Simulation summary

When Sc2Ni4AlSi3 in P-4m2, no. 115 is calculated with r²SCAN, the ρλ along the worst axis is 15.9 ×10⁻¹⁶ Ω m².
When Ba2Zn3AlGe4 in P-4m2, no. 115 is calculated with r²SCAN, the ρλ along the worst axis is 265 ×10⁻¹⁶ Ω m².
We ran r²SCAN on NbV2Fe3 in P4/mmm, no. 123 and found that its ρλ along the worst axis is 16.5 ×10⁻¹⁶ Ω m² and its spin polarization P of the electric current is 37 %.
We ran r²SCAN on La3Ni6P5 in Pmmn and found that its ρλ along the worst axis is 40.3 ×10⁻¹⁶ Ω m².
We ran r²SCAN on CaRhAl in Pbcm, no. 57 and found that its ρλ along the worst axis is 38.4 ×10⁻¹⁶ Ω m².
When Y4BiPTe2 in P2/m, no. 10 is calculated with r2SCAN+rVV10, the ρλ along the worst axis is 32.6 ×10⁻¹⁶ Ω m².
We ran r²SCAN on TaNiIr in C2/m, no. 12 and found that its ρλ along the worst axis is 19.1 ×10⁻¹⁶ Ω m².
We ran r²SCAN on BaAg2Zn in R3m, no. 160 and found that its ρλ along the worst axis is 30.9 ×10⁻¹⁶ Ω m².
When Eu2MgVO6 in C2/m, no. 12 is calculated with r²SCAN, the ρλ along the worst axis is 81.6 ×10⁻¹⁶ Ω m² and the spin polarization P of the electric current is 100 %.
When MgGa in I41/a, no. 88 is calculated with r²SCAN, the ρλ along the worst axis is 24.4 ×10⁻¹⁶ Ω m².
We ran r²SCAN on Mo2Al in P-3m1, no. 164 and found that its ρλ along the worst axis is 11.9 ×10⁻¹⁶ Ω m².
When Cu5GeP in P4/mmm, no. 123 is calculated with r²SCAN, the ρλ along the worst axis is 13.1 ×10⁻¹⁶ Ω m².
When TiTaRh in C2/m, no. 12 is calculated with r²SCAN, the ρλ along the worst axis is 15.9 ×10⁻¹⁶ Ω m².
When CrFe5Pt6 in Cmmm, no. 65 is calculated with r²SCAN, the ρλ along the worst axis is 17.2 ×10⁻¹⁶ Ω m² and the spin polarization P of the electric current is 61 %.
When CoAuAl2 in P4/mmm is calculated with r²SCAN, the ρλ along the worst axis is 35.2 ×10⁻¹⁶ Ω m².
When Ba2MnGaSe5 in Cmc21, no. 36 is calculated with r2SCAN+rVV10, the ρλ along the worst axis is 349 ×10⁻¹⁶ Ω m² and the spin polarization P of the electric current is 100 %.
When ZnZr4N3 in P63/mmc, no. 194 is calculated with r²SCAN, the ρλ along the worst axis is 23.7 ×10⁻¹⁶ Ω m².
When VCo2Al3 in P4/mmm is calculated with r²SCAN, the ρλ along the worst axis is 38.0 ×10⁻¹⁶ Ω m².
When SrCa2LaPt in P4/mmm is calculated with r²SCAN, the ρλ along the worst axis is 39.3 ×10⁻¹⁶ Ω m².
When Ti4VZn in C2/m, no. 12 is calculated with r²SCAN, the ρλ along the worst axis is 43.8 ×10⁻¹⁶ Ω m².
We ran r²SCAN on C54 titanium disilicide and found that its ρλ along the worst axis is 13.8 ×10⁻¹⁶ Ω m².
When MgPdRh2O6 in Cmmm, no. 65 is calculated with r²SCAN, the ρλ along the worst axis is 57.0 ×10⁻¹⁶ Ω m² and the spin polarization P of the electric current is -14 %.
We ran r²SCAN on LaCe3Y2N6 in C2/m, no. 12 and found that its ρλ along the worst axis is 43.3 ×10⁻¹⁶ Ω m².
When MgZn3 in R-3m is calculated with r²SCAN, the ρλ along the worst axis is 14.4 ×10⁻¹⁶ Ω m².
When Zr3Ir in I-42m is calculated with r²SCAN, the ρλ along the worst axis is 26.0 ×10⁻¹⁶ Ω m² and the spin polarization P of the electric current is -3 %.
We ran r²SCAN on YHf4Zn5 in P4/mmm, no. 123 and found that its ρλ along the worst axis is 90.5 ×10⁻¹⁶ Ω m².
We ran r2SCAN+rVV10 on Bi3SeS3 in P21/m, no. 11 and found that its ρλ along the worst axis is 286 ×10⁻¹⁶ Ω m².
We ran r²SCAN on CeIr2B2C in I4/mmm, no. 139 and found that its ρλ along the worst axis is 46.7 ×10⁻¹⁶ Ω m².
When ordered RhSn0.75Ge0.25 in Pm, no. 6 is calculated with r²SCAN, the ρλ along the worst axis is 40.7 ×10⁻¹⁶ Ω m².
When 4Hc-TaSe2 in P63mc is calculated with r2SCAN+rVV10, the ρλ along the worst axis is 146 ×10⁻¹⁶ Ω m² and the spin polarization P of the electric current is 17 %.
We ran r²SCAN on aluminium (Al) in R-3m, no. 166 and found that its ρλ along the worst axis is 5.91 ×10⁻¹⁶ Ω m².
When Nb4SiC2 in Cmcm, no. 63 is calculated with r²SCAN, the ρλ along the worst axis is 26.2 ×10⁻¹⁶ Ω m².